First-principles data

## amorphous In-Zn oxide (In:Zn = 2:1), In atom (neighbours O at 2.14, 2.14, 2.15, 2.20, 2.29 and 2.31 Å; nearest metal Zn at 2.98 Å; 2.65 Å from the defect) at interstitial H (charge +1; as a hydroxyl; nearest metals Zn at 2.4 Å, In at 2.5 Å, In at 2.6 Å, In at 2.7 Å and Zn at 2.8 Å)
r2SCAN meta-GGA results
remark: such values missed their lab check, which had only other elements; a learned potential made the glass
QCC C_Q for In-115: -169 MHz
quadrupolar asymmetry: 0.65

## indium gallium oxide (amorphous, 3 In per 1 Ga), In atom (neighbours O at 2.07, 2.11, 2.14 and 2.34 Å; H at 1.73 Å; nearest metal In at 3.45 Å; 1.73 Å from the defect) at interstitial H (charge -1; as H on metal; nearest metals In at 1.7 Å, In at 2.0 Å, In at 3.0 Å, In at 3.3 Å and In at 3.4 Å)
r2SCAN meta-GGA results
remark: such values missed their lab check, which had only other elements; a learned potential made the glass; usually not the lowest form at this charge
QCC C_Q for In-115: -241 MHz
quadrupolar asymmetry: 0.34

## a-In–Ga–Zn–O with cation ratio In:Ga:Zn = 3:2:1, In atom (with a share of the trapped electrons; neighbours O at 2.09, 2.10, 2.22 and 2.22 Å; nearest metal Ga at 2.70 Å; 3.15 Å from the defect) at interstitial H (charge -1; as a hydroxyl; nearest metals Ga at 2.3 Å, In at 2.3 Å, In at 2.6 Å, In at 2.9 Å and Ga at 2.9 Å)
HSE06 on r2SCAN geometries results
remark: such values missed their lab check, which had only other elements; a learned potential made the glass; it may ionize in a larger cell; metals trap two of the electrons, and in HSE06 such forms are almost never as stable as charge +1
QCC C_Q for In-115: 259 MHz
quadrupolar asymmetry: 0.41

## a-In–Ga–Zn–O with cation ratio In:Ga:Zn = 4:1:1, In atom (bonded to 6 O; 3.24 Å from the defect) at interstitial H (charge +1; as a hydroxyl; nearest metals Ga at 2.7 Å, In at 2.7 Å, In at 2.8 Å, In at 2.9 Å and In at 3.0 Å)
LAK on r2SCAN geometries results
remark: such values missed their lab check, which had only other elements; a learned potential made the glass; includes a lasting rearrangement of the glass; the sign means little, as η is near 1
QCC C_Q for In-115: -212 MHz

## a-In–Ga–Zn–O with cation ratio In:Ga:Zn = 1:2:1, In atom (bonded to 5 O; 3.80 Å from the defect) at an O vacancy (charge +2; the missing O was bonded to 1 In, 2 Ga and 1 Zn; nearest metals In at 2.2 Å, Ga at 2.3 Å, Ga at 2.3 Å, Zn at 2.4 Å and Ga at 3.2 Å)
r2SCAN meta-GGA results
remark: such values missed their lab check, which had only other elements; a learned potential made the glass; includes a lasting rearrangement of the glass
QCC C_Q for In-115: -97 MHz
quadrupolar asymmetry: 0.83

## amorphous In-Ga-Zn oxide (In:Ga:Zn = 2:3:1), In atom (bonded to 6 O; 2.69 Å from the defect) at interstitial H (charge -1; as a hydroxyl; nearest metals Ga at 2.3 Å, In at 2.7 Å, In at 2.8 Å, In at 3.1 Å and Ga at 3.2 Å)
HSE06 on r2SCAN geometries results
remark: such values missed their lab check, which had only other elements; a learned potential made the glass; it may ionize in a larger cell; metals trap two of the electrons, and in HSE06 such forms are almost never as stable as charge +1
QCC C_Q for In-115: -195 MHz

## a-In–Ga–Zn–O with cation ratio In:Ga:Zn = 10:1:1, In atom (bonded to 5 O; to 6 O without the defect; 2.00 Å from the defect) at an O vacancy (charge +2; the missing O was bonded to 3 In and 1 Zn; nearest metals In at 2.0 Å, Zn at 2.2 Å, In at 2.2 Å, In at 2.9 Å and Zn at 3.1 Å)
HSE06 on r2SCAN geometries results
remark: such values missed their lab check, which had only other elements; a learned potential made the glass; includes a lasting rearrangement of the glass; the sign means little, as η is near 1
QCC C_Q for In-115: 332 MHz

## a-In–Ga–Zn–O with cation ratio In:Ga:Zn = 3:1:1, In atom (bonded to 5 O at 2.07 to 2.20 Å), non-defective cell, melt-quench realization 6
LAK on r2SCAN geometries results
remark: such values missed their lab check, which had only other elements; a learned potential made the glass
QCC C_Q for In-115: 216 MHz

## a-In–Ga–Zn–O with cation ratio In:Ga:Zn = 1:4:1, In atom (bonded to 6 O at 2.12 to 2.34 Å), non-defective cell, melt-quench realization 3
LAK on r2SCAN geometries results
remark: such values missed their lab check, which had only other elements; a learned potential made the glass
QCC C_Q for In-115: 175 MHz

## amorphous In-Ga oxide (In:Ga = 1:1), In atom (bonded to 6 O; 3.79 Å from the defect) at an O vacancy with one H 2.1 Å away (charge -1; as H on metal; the missing O was bonded to 2 In and 1 Ga; the metals nearest to the vacant site are Ga at 1.6 Å, In at 2.0 Å, In at 2.2 Å, In at 3.7 Å and Ga at 3.7 Å)
LAK on r2SCAN geometries results
remark: such values missed their lab check, which had only other elements; a learned potential made the glass; it may ionize in a larger cell; metals trap two of the electrons, and in HSE06 such forms are almost never as stable as charge +1; the sign means little, as η is near 1
QCC C_Q for In-115: -195 MHz

## indium gallium oxide (amorphous, 2 In per 1 Ga), In atom (bonded to 5 O; 2.89 Å from the defect) at interstitial H (charge -1; as a hydroxyl; nearest metals In at 2.8 Å, In at 2.9 Å, Ga at 2.9 Å, In at 3.0 Å and In at 3.1 Å)
r2SCAN meta-GGA results
remark: such values missed their lab check, which had only other elements; a learned potential made the glass; metals trap two of the electrons, and in HSE06 such forms are almost never as stable as charge +1; includes a lasting rearrangement of the glass
QCC C_Q for In-115: -206 MHz
quadrupolar asymmetry: 0.70

## indium zinc oxide (amorphous, 5 In per 1 Zn), In atom (bonded to 5 O at 2.03 to 2.39 Å), non-defective cell, melt-quench realization 5
r2SCAN with semicore states results
remark: such values missed their lab check, which had only other elements; a learned potential made the glass; the sign means little, as η is near 1
QCC C_Q for In-115: -343 MHz

## a-In–Ga–Zn–O with cation ratio In:Ga:Zn = 2:1:3, In atom (bonded to 5 O; 3.39 Å from the defect) at an O vacancy with one H 2.2 Å away (charge -1; as H on metal; the missing O was bonded to 1 Ga and 2 Zn; the metals nearest to the vacant site are In at 1.6 Å, In at 1.8 Å, Ga at 2.5 Å, Zn at 2.6 Å and Zn at 3.2 Å)
LAK on r2SCAN geometries results
remark: such values missed their lab check, which had only other elements; a learned potential made the glass; the structure isn't a minimum in HSE06; metals trap two of the electrons, and in HSE06 such forms are almost never as stable as charge +1; includes a lasting rearrangement of the glass
QCC C_Q for In-115: 203 MHz

## indium gallium oxide (amorphous, 1 In per 2 Ga), In atom (with a share of the trapped electrons; neighbours O at 2.11, 2.32, 2.35, 2.39 and 2.44 Å; nearest metal In at 2.86 Å; 2.84 Å from the defect) at interstitial H (charge -1; as a hydroxyl; nearest metals Ga at 2.5 Å, Ga at 2.5 Å, Ga at 2.5 Å, Ga at 2.6 Å and In at 2.8 Å)
r2SCAN meta-GGA results
remark: such values missed their lab check, which had only other elements; a learned potential made the glass; metals trap two of the electrons, and in HSE06 such forms are almost never as stable as charge +1; includes a lasting rearrangement of the glass
QCC C_Q for In-115: -343 MHz
quadrupolar asymmetry: 0.39

## a-In–Ga–Zn–O with cation ratio In:Ga:Zn = 2:1:1, In atom (neighbours O at 2.11, 2.18, 2.22, 2.32 and 2.50 Å; H at 1.75 Å; nearest metal In at 3.17 Å; 1.75 Å from the defect) at interstitial H (charge -1; as H on metal; nearest metals In at 1.8 Å, In at 2.1 Å, In at 2.8 Å, Ga at 3.1 Å and In at 3.2 Å)
HSE06 on r2SCAN geometries results
remark: such values missed their lab check, which had only other elements; a learned potential made the glass; usually not the lowest form at this charge
QCC C_Q for In-115: -407 MHz
quadrupolar asymmetry: 0.84

## a-In–Ga–Zn–O with cation ratio In:Ga:Zn = 5:1:6, In atom (bonded to 5 O; 3.79 Å from the defect) at interstitial H (charge -1; as a hydroxyl; nearest metals Zn at 2.6 Å, In at 2.7 Å, Ga at 2.8 Å, Zn at 2.8 Å and In at 2.8 Å)
r2SCAN meta-GGA results
remark: such values missed their lab check, which had only other elements; a learned potential made the glass; it may ionize in a larger cell; metals trap two of the electrons, and in HSE06 such forms are almost never as stable as charge +1
QCC C_Q for In-115: -264 MHz
quadrupolar asymmetry: 0.82